Simulation summary

Within r²SCAN, ordered Rb0.5Na0.5HgBr3 in R-3 is found to have a computed direct band gap of 2.597 eV.